First-principles data

Compound; System; Functional; Remark; Summed infrared intensity of their stretches (before the step, field normal to the surface) [km/mol]
amorphous SiO2 surface with 4.1 OH groups per nm²; cell's unreacted O-H bonds (1, held in place) around the step O-H* + SiMe3Cl → O-SiMe3* + HCl, 1.5 nm² supercell; PBEsol Born charges; "not checked against measurements; one small patch, and a learned potential made the glass; rough, from few k-points"; 23
H–Si(111) (one Si–H bond per surface Si); cell's unreacted Si-H bonds (4, held in place) around the step Si-H* + Hf(NEtMe)4 → Si-Hf(NEtMe)3* + HNEtMe, 1.2 nm² supercell; PBEsol Born charges; "not checked against measurements; rough, from few k-points"; 46